crystal; symmetry; method; remark; Na2AcYS4–Na2AcYTe4 mixing energy (P2/m endmembers as reference) [meV/atom]
Na2AcYTeS3; No. 6; HSE06; doubtful: it includes the strain energy of another functional's geometry; 9.508